Computed values

Task: estimate the rMS-RPBEl result for the (1 1 0) face of Zr<sub>2</sub>NbIn intermetallic (P4/mmm) (slab thickness = 12.4 Å) (remark: doubtful: it includes the strain energy of another functional's geometry).
Answer: surface energy 1.63 J/m²

Task: estimate the LDA result for a neutral oxygen self-interstitial in SrInB<sub>2</sub>O<sub>6</sub> (R-3) (calculated in a cell of 40 atoms) (remark: doubtful: the average over energy may be far from the value at the Fermi level itself, and can even change the other way).
Answer: density of states within about 0.4 eV of the Fermi level 0.470 states/eV per atom

Task: estimate the HSE06 result for a neutral In-on-K antisite (site 1 of 2) in K2InBiCl6 (R3) (30-atom cell).
Answer: calculated widest gap near the Fermi level 2.997 eV and calculated gap between filled and empty levels 2.997 eV

Q: What does r2SCAN give for a neutral vacant zinc site (site 5 of 6) in Zn<sub>2</sub>STe (Cm) (calculated in a cell of 36 atoms) (remark: doubtful: the moment doesn't fit the electron count, so bands are partly filled on this k-mesh)?
A: The net spin moment of the cell is 0.747 μB and the largest spin moment on one atom is 0.070 μB.

Task: estimate the HSE06 result for YSc<sub>2</sub>Zn intermetallic (P4mm).
Answer: density of states within about 0.4 eV of the Fermi level 0.985 states/eV per atom

Task: estimate the PBEsol+DMFT result for a (110) film of NaBa<sub>2</sub>RuO<sub>6</sub> (sodium barium ruthenium oxide) (ca. 12 Å thick).
Answer: largest lasting moment of a d shell in the paramagnet 0.815 μB, largest instantaneous moment of a d shell 1.810 μB and mass enhancement of the quasiparticles 1.408

Q: What does r2SCAN give for NbCr<sub>7</sub> intermetallic (C2/m)?
A: The calculated band gap is 0.00 eV.

Task: estimate the r2SCAN+rVV10 result for In substituting for Sn (next to 4 S and 2 Se) in Nb2Sn3S6Se4 (P1) (1 in 6) (remark: doubtful: it includes the strain energy of another functional's geometry).
Answer: substitution energy -0.20 eV

Task: estimate the MS-B86bl result for the (1 1 0) face of MoNi<sub>2</sub>Al intermetallic (P4/mmm) (slab thickness = 5.7 Å).
Answer: density of states within about 0.2 eV of the Fermi level 0.768 states/eV per atom

Task: estimate the HSE06 result for TlCdSbBr6 (P312).
Answer: formation energy -0.89 eV per atom

Q: What does PBEsol give for the (110) surface of MgSc2Co (P4/mmm) (8.8 Å film)?
A: The work function is 3.59 eV.

Task: estimate the HSE06 result for Al<sub>4</sub>NP<sub>2</sub>As (Cm).
Answer: calculated widest gap near the Fermi level 0.952 eV and calculated gap between filled and empty levels 0.952 eV